Calculated properties

scalar-relativistic CCSD(T) gives an isolated pair of neutral Ar and Pb atoms (lowest electronic state found, classical scattering by the repulsive part of the potential, by centre-of-mass energy) (remark: not checked against measurements) a momentum-transfer cross section at 100 eV of 4.95 Å², a momentum-transfer cross section at 300 eV of 2.96 Å², a momentum-transfer cross section at 1000 eV of 1.57 Å² and a momentum-transfer cross section at 3000 eV of 0.803 Å². scalar-relativistic Hartree-Fock predicts that a neutral Sb atom interacting with a neutral Te atom in vacuum (lowest state found, classical two-body scattering using the repulsive portion of V(R), COM collision energy) (remark: not checked against measurements) has a momentum-transfer cross section at 100 eV of 5.90 Å², a momentum-transfer cross section at 300 eV of 3.77 Å², a momentum-transfer cross section at 1000 eV of 2.15 Å² and a momentum-transfer cross section at 3000 eV of 1.14 Å². scalar-relativistic PBE0 predicts that a neutral In atom interacting with a neutral Os atom in vacuum (lowest state found, classical two-body scattering using the repulsive portion of V(R), COM collision energy) (remark: not checked against measurements) has a momentum-transfer cross section at 100 eV of 5.52 Å², a momentum-transfer cross section at 300 eV of 3.59 Å², a momentum-transfer cross section at 1000 eV of 2.08 Å² and a momentum-transfer cross section at 3000 eV of 1.18 Å². scalar-relativistic MP2 predicts that a neutral F atom interacting with a neutral Sn atom in vacuum (lowest state found, classical two-body scattering using the repulsive portion of V(R), COM collision energy) (remark: not checked against measurements) has a momentum-transfer cross section at 100 eV of 3.23 Å², a momentum-transfer cross section at 300 eV of 1.92 Å², a momentum-transfer cross section at 1000 eV of 0.948 Å² and a momentum-transfer cross section at 3000 eV of 0.440 Å². scalar-relativistic r2SCAN gives an isolated pair of neutral Si and Cl atoms (lowest electronic state found, classical scattering by the repulsive part of the potential, by centre-of-mass energy) (remark: not checked against measurements) a momentum-transfer cross section at 100 eV of 3.16 Å², a momentum-transfer cross section at 300 eV of 1.67 Å², a momentum-transfer cross section at 1000 eV of 0.744 Å² and a momentum-transfer cross section at 3000 eV of 0.310 Å². scalar-relativistic PBE0 predicts that a neutral Na atom interacting with a neutral Se atom in vacuum (lowest state found, classical two-body scattering using the repulsive portion of V(R), COM collision energy) (remark: not checked against measurements) has a momentum-transfer cross section at 100 eV of 2.96 Å², a momentum-transfer cross section at 300 eV of 1.74 Å², a momentum-transfer cross section at 1000 eV of 0.858 Å² and a momentum-transfer cross section at 3000 eV of 0.389 Å². scalar-relativistic Hartree-Fock predicts that a neutral Ga atom interacting with a neutral Cd atom in vacuum (lowest state found, classical two-body scattering using the repulsive portion of V(R), COM collision energy) (remark: not checked against measurements) has a momentum-transfer cross section at 100 eV of 4.47 Å², a momentum-transfer cross section at 300 eV of 2.88 Å², a momentum-transfer cross section at 1000 eV of 1.55 Å² and a momentum-transfer cross section at 3000 eV of 0.822 Å². scalar-relativistic PBE0 gives a neutral Ni atom interacting with a neutral In atom in vacuum (lowest state found, classical two-body scattering using the repulsive portion of V(R), COM collision energy) (remark: not checked against measurements) a momentum-transfer cross section at 100 eV of 4.33 Å², a momentum-transfer cross section at 300 eV of 2.73 Å², a momentum-transfer cross section at 1000 eV of 1.47 Å² and a momentum-transfer cross section at 3000 eV of 0.791 Å². scalar-relativistic PBE0 predicts that a neutral Cr atom interacting with a neutral Sr atom in vacuum (lowest state found, classical two-body scattering using the repulsive portion of V(R), COM collision energy) (remark: not checked against measurements) has a momentum-transfer cross section at 100 eV of 3.91 Å², a momentum-transfer cross section at 300 eV of 2.43 Å², a momentum-transfer cross section at 1000 eV of 1.31 Å² and a momentum-transfer cross section at 3000 eV of 0.650 Å². scalar-relativistic MP2 predicts that an isolated pair of neutral Li and F atoms (lowest electronic state found, classical scattering by the repulsive part of the potential, by centre-of-mass energy) (remark: not checked against measurements) has a momentum-transfer cross section at 100 eV of 0.966 Å² and a momentum-transfer cross section at 300 eV of 0.392 Å². scalar-relativistic MP2 predicts that an isolated pair of neutral Co and Rb atoms (lowest electronic state found, classical scattering by the repulsive part of the potential, by centre-of-mass energy) (remark: not checked against measurements; far from CCSD(T), as second order isn't enough) has a momentum-transfer cross section at 100 eV of 3.63 Å², a momentum-transfer cross section at 300 eV of 2.34 Å², a momentum-transfer cross section at 1000 eV of 1.33 Å² and a momentum-transfer cross section at 3000 eV of 0.678 Å². scalar-relativistic ωB97M-V predicts that a neutral Sc atom interacting with a neutral Mo atom in vacuum (lowest state found, classical two-body scattering using the repulsive portion of V(R), COM collision energy) (remark: not checked against measurements) has a momentum-transfer cross section at 100 eV of 3.80 Å², a momentum-transfer cross section at 300 eV of 2.40 Å², a momentum-transfer cross section at 1000 eV of 1.32 Å² and a momentum-transfer cross section at 3000 eV of 0.652 Å². scalar-relativistic CCSD(T) predicts that a neutral As atom interacting with a neutral Hf atom in vacuum (lowest state found, classical two-body scattering using the repulsive portion of V(R), COM collision energy) (remark: not checked against measurements; less sure, as one determinant describes the pair poorly) has a momentum-transfer cross section at 100 eV of 4.67 Å², a momentum-transfer cross section at 300 eV of 2.97 Å² and a momentum-transfer cross section at 1000 eV of 1.68 Å². scalar-relativistic LDA gives a neutral Re atom interacting with a neutral Au atom in vacuum (lowest state found, classical two-body scattering using the repulsive portion of V(R), COM collision energy) (remark: not checked against measurements) a momentum-transfer cross section at 100 eV of 5.45 Å², a momentum-transfer cross section at 300 eV of 3.69 Å², a momentum-transfer cross section at 1000 eV of 2.23 Å² and a momentum-transfer cross section at 3000 eV of 1.32 Å². scalar-relativistic CCSD(T) gives a neutral C atom interacting with a neutral Sc atom in vacuum (lowest state found, classical two-body scattering using the repulsive portion of V(R), COM collision energy) (remark: not checked against measurements) a momentum-transfer cross section at 100 eV of 1.93 Å², a momentum-transfer cross section at 300 eV of 1.11 Å², a momentum-transfer cross section at 1000 eV of 0.469 Å² and a momentum-transfer cross section at 3000 eV of 0.184 Å². scalar-relativistic r2SCAN gives the Sb + Sb system (two neutral atoms in free space) (lowest state found, classical two-body scattering using the repulsive portion of V(R), COM collision energy) (remark: not checked against measurements) a momentum-transfer cross section at 100 eV of 5.67 Å², a momentum-transfer cross section at 300 eV of 3.68 Å², a momentum-transfer cross section at 1000 eV of 2.10 Å² and a momentum-transfer cross section at 3000 eV of 1.13 Å². scalar-relativistic CCSD(T) gives an isolated pair of neutral Lu and Au atoms (lowest electronic state found, classical scattering by the repulsive part of the potential, by centre-of-mass energy) (remark: not checked against measurements) a momentum-transfer cross section at 100 eV of 5.36 Å² and a momentum-transfer cross section at 300 eV of 3.58 Å². scalar-relativistic CCSD(T) predicts that a neutral Fe atom interacting with a neutral Cu atom in vacuum (lowest state found, classical two-body scattering using the repulsive portion of V(R), COM collision energy) (remark: not checked against measurements; less sure, as one determinant describes the pair poorly) has a momentum-transfer cross section at 100 eV of 3.29 Å², a momentum-transfer cross section at 300 eV of 2.01 Å², a momentum-transfer cross section at 1000 eV of 1.07 Å² and a momentum-transfer cross section at 3000 eV of 0.566 Å². scalar-relativistic LDA predicts that an isolated pair of neutral Ge and Ru atoms (lowest electronic state found, classical scattering by the repulsive part of the potential, by centre-of-mass energy) (remark: not checked against measurements) has a momentum-transfer cross section at 100 eV of 4.23 Å², a momentum-transfer cross section at 300 eV of 2.72 Å², a momentum-transfer cross section at 1000 eV of 1.48 Å² and a momentum-transfer cross section at 3000 eV of 0.801 Å². scalar-relativistic CCSD(T) predicts that an isolated pair of neutral C and Cl atoms (lowest electronic state found, classical scattering by the repulsive part of the potential, by centre-of-mass energy) (remark: not checked against measurements) has a momentum-transfer cross section at 100 eV of 2.01 Å², a momentum-transfer cross section at 300 eV of 1.06 Å², a momentum-transfer cross section at 1000 eV of 0.423 Å² and a momentum-transfer cross section at 3000 eV of 0.161 Å². scalar-relativistic MP2 gives an isolated pair of neutral Mn and Cd atoms (lowest electronic state found, classical scattering by the repulsive part of the potential, by centre-of-mass energy) (remark: not checked against measurements; less sure, as one determinant describes the pair poorly) a momentum-transfer cross section at 100 eV of 4.34 Å², a momentum-transfer cross section at 300 eV of 2.60 Å², a momentum-transfer cross section at 1000 eV of 1.41 Å² and a momentum-transfer cross section at 3000 eV of 0.753 Å². scalar-relativistic LDA predicts that a neutral Ba atom interacting with a neutral W atom in vacuum (lowest state found, classical two-body scattering using the repulsive portion of V(R), COM collision energy) (remark: not checked against measurements) has a momentum-transfer cross section at 100 eV of 5.66 Å², a momentum-transfer cross section at 300 eV of 3.73 Å², a momentum-transfer cross section at 1000 eV of 2.16 Å² and a momentum-transfer cross section at 3000 eV of 1.22 Å². scalar-relativistic ωB97M-V gives a neutral Re atom interacting with a neutral Bi atom in vacuum (lowest state found, classical two-body scattering using the repulsive portion of V(R), COM collision energy) (remark: not checked against measurements) a momentum-transfer cross section at 100 eV of 6.15 Å², a momentum-transfer cross section at 300 eV of 4.01 Å², a momentum-transfer cross section at 1000 eV of 2.35 Å² and a momentum-transfer cross section at 3000 eV of 1.36 Å². scalar-relativistic ωB97M-V gives a neutral N atom interacting with a neutral Mn atom in vacuum (lowest state found, classical two-body scattering using the repulsive portion of V(R), COM collision energy) (remark: not checked against measurements) a momentum-transfer cross section at 100 eV of 1.86 Å², a momentum-transfer cross section at 300 eV of 1.12 Å², a momentum-transfer cross section at 1000 eV of 0.539 Å² and a momentum-transfer cross section at 3000 eV of 0.223 Å². scalar-relativistic CCSD(T) predicts that a neutral Ti atom interacting with a neutral Fe atom in vacuum (lowest state found, classical two-body scattering using the repulsive portion of V(R), COM collision energy) (remark: not checked against measurements; less sure, as one determinant describes the pair poorly) has a momentum-transfer cross section at 100 eV of 2.79 Å², a momentum-transfer cross section at 300 eV of 1.77 Å², a momentum-transfer cross section at 1000 eV of 0.989 Å² and a momentum-transfer cross section at 3000 eV of 0.498 Å². scalar-relativistic LDA gives an isolated pair of neutral Ti atoms (lowest electronic state found, classical scattering by the repulsive part of the potential, by centre-of-mass energy) (remark: not checked against measurements) a momentum-transfer cross section at 100 eV of 2.99 Å², a momentum-transfer cross section at 300 eV of 1.81 Å², a momentum-transfer cross section at 1000 eV of 0.965 Å² and a momentum-transfer cross section at 3000 eV of 0.458 Å². scalar-relativistic CCSD(T) predicts that a neutral Co atom interacting with a neutral Ir atom in vacuum (lowest state found, classical two-body scattering using the repulsive portion of V(R), COM collision energy) (remark: not checked against measurements; less sure, as one determinant describes the pair poorly) has a momentum-transfer cross section at 100 eV of 4.07 Å². scalar-relativistic CCSD(T) gives a neutral Ga atom interacting with a neutral Tl atom in vacuum (lowest state found, classical two-body scattering using the repulsive portion of V(R), COM collision energy) (remark: not checked against measurements) a momentum-transfer cross section at 100 eV of 4.84 Å² and a momentum-transfer cross section at 300 eV of 3.16 Å². scalar-relativistic MP2 gives a neutral He atom interacting with a neutral Na atom in vacuum (lowest state found, classical two-body scattering using the repulsive portion of V(R), COM collision energy) (remark: not checked against measurements) a momentum-transfer cross section at 100 eV of 0.978 Å², a momentum-transfer cross section at 300 eV of 0.356 Å², a momentum-transfer cross section at 1000 eV of 0.111 Å² and a momentum-transfer cross section at 3000 eV of 0.0312 Å². scalar-relativistic LDA gives a neutral As atom interacting with a neutral Sn atom in vacuum (lowest state found, classical two-body scattering using the repulsive portion of V(R), COM collision energy) (remark: not checked against measurements) a momentum-transfer cross section at 100 eV of 4.58 Å², a momentum-transfer cross section at 300 eV of 2.96 Å², a momentum-transfer cross section at 1000 eV of 1.67 Å² and a momentum-transfer cross section at 3000 eV of 0.872 Å². scalar-relativistic CCSD(T) predicts that a neutral Zn atom interacting with a neutral Pt atom in vacuum (lowest state found, classical two-body scattering using the repulsive portion of V(R), COM collision energy) (remark: not checked against measurements) has a momentum-transfer cross section at 100 eV of 4.54 Å². scalar-relativistic r2SCAN gives an isolated pair of neutral Ni atoms (lowest electronic state found, classical scattering by the repulsive part of the potential, by centre-of-mass energy) (remark: not checked against measurements) a momentum-transfer cross section at 100 eV of 3.23 Å², a momentum-transfer cross section at 300 eV of 2.03 Å², a momentum-transfer cross section at 1000 eV of 1.08 Å² and a momentum-transfer cross section at 3000 eV of 0.572 Å².